Calculated properties

When a 2D sheet of Ga2SeS (+1.5% in-plane biaxial strain) is calculated with PBEsol (remark: without LO-TO splitting), the maximum zone-center phonon frequency (no LO-TO splitting) is 336 cm^-1. We ran GFN1-xTB (tight binding) on Ge5Si3 (space group P3m1, No. 156) (-2.4% uniaxial deformation along [0001]) (remark: without LO-TO splitting) and found that its maximum zone-center phonon frequency (no LO-TO splitting) is 433 cm^-1. We ran LDA on a 2D sheet of NiSBr (+6% uniaxial strain along the shortest lattice vector, other dimensions fixed) and found that its computed Eg is 0.00 eV. When Ta2InSnS4 (space group P-6m2, No. 187) (-1.5% uniaxial deformation along [0001]) is calculated with LDA, the electronic density of states near the Fermi level (within about 0.4 eV) is 0.328 states/eV per atom. We ran PET-MAD-S 1.6 (machine-learned potential) on RbBr2Cl (space group P4/mmm, No. 123) and found that its volume per atom is 43.2 Å3/atom. When SnSi3 (space group Fmm2, No. 42) (+2% uniaxial deformation along [001]) is calculated with PET-MAD-S 1.6 (machine-learned potential), the lowest zone-center optical phonon frequency (negative if imaginary) is 113.3 cm^-1. When Y2AuO4 (space group I4/mmm, No. 139) is calculated with WC, the enthalpy of formation is -2.61 eV per atom. We ran PBE on RuCoSi4 (space group P4/mmm, No. 123) and found that its electronic density of states near the Fermi level (within about 0.2 eV) is 0.415 states/eV per atom.